Computed values

* YO(NO3) [No. 54]: r²SCAN+rVV10 shifted to the HSE06 gap index of refraction along a at a wavelength of 589 nm 1.82, RI at 589 nm (along b) 1.97, n_c(589 nm) 1.82
* Ti2TaZn [P4/mmm]: r2SCAN interband imaginary permittivity ε″ at 3 eV 18, interband imaginary permittivity ε″ at 5 eV 6.4
* K3PaV2O8 [C2/m]: r2SCAN average electron effective mass 3.70 m_e
* TaAu4Zn5 [No. 123]: r2SCAN density of states at the Fermi energy including spin-orbit interaction 0.29 per eV per atom
* MgZn2Ga3 [No. 166]: r2SCAN V/N 17.4 Å3/atom
* LaScPt2Sn2 [No. 164]: r2SCAN 5d-projected local density of states at the Fermi level per eV per lanthanum atom 0.52, 4f-projected local density of states at the Fermi level per eV per lanthanum atom 0.061, 3d-projected local density of states at the Fermi level per eV per scandium atom 0.32, 5d-projected local density of states at the Fermi level per eV per platinum atom 0.17, 5s-projected local density of states at the Fermi level per eV per tin atom 0.009, 5p-projected local density of states at the Fermi level per eV per tin atom 0.26
* Pt3Cu4 [Imm2]: r2SCAN ħω_p 5.10 eV, v_F,rms 4.78 ×10⁵ m/s, product of resistivity and mean free path 10.3 ×10⁻¹⁶ Ω m², lowest plasma frequency ω_p 3.50 eV, maximum plasma frequency 6.39 eV, ρλ product along the best axis 6.38 ×10⁻¹⁶ Ω m²
* CrMnPd4Ga2 [No. 123]: r2SCAN density of states at the Fermi level 0.35 per eV per atom
* Ti2AuAl2 [P4/mbm]: r2SCAN titanium 3d occupation number per atom 2.9, mean energy of the filled titanium 3d states measured from the Fermi level -1.44 eV, gold 5d occupation number per atom 9.5, mean energy of the filled gold 5d states measured from the Fermi level -5.73 eV, aluminum 3p occupation number per atom 2.5, mean energy of the filled aluminum 3p states measured from the Fermi level -3.23 eV
* Cu3SiO4 [No. 121]: r2SCAN E_f -1.37 eV/atom
* Rb3Pu3SnSe8 [No. 166]: r²SCAN+rVV10 magnetic polarization J 0.35 T, DOS spin polarization at E_F 84 %
* Cs4Rb3AgCl8 [C2/m]: r²SCAN+rVV10 shifted to the HSE06 gap n_∞ 1.61, high-frequency dielectric constant ε_∞ 2.58, real refractive index (589 nm) 1.62, Δn(λ → ∞) 0.007, optical anisotropy Δn (589 nm) 0.008, Abbe coefficient 46
* Ag6BrF7 [No. 146]: r2SCAN silver 4d occupation number per atom 9.7, occupied Ag 4d band center relative to the valence band maximum -1.89 eV, bromine 4p occupation number per atom 5.2, occupied Br 4p band center relative to the valence band maximum -3.93 eV, fluorine 2p occupation number per atom 5.7, occupied F 2p band center relative to the valence band maximum -3.57 eV
* YScMg2Pd4 [No. 166]: r2SCAN reflectance at a wavelength of 450 nm 36 %, reflectance at a wavelength of 550 nm 50 %, reflectance at a wavelength of 633 nm 49 %, reflectance at a wavelength of 650 nm 54 %
* NbNiIr [P63/mmc]: r2SCAN density of states at the Fermi energy including spin-orbit interaction 0.21 per eV per atom, atomisation energy per atom including spin-orbit effects 6.22 eV/atom
* FeRhPtCu [No. 216]: r2SCAN Fe spin moment magnitude (with SOC) 3.39 μ_B, Rh spin moment magnitude (with SOC) 0.79 μ_B, Pt spin moment magnitude (with SOC) 0.40 μ_B, spin contribution to the total magnetic moment with SOC 4.42 μB per formula unit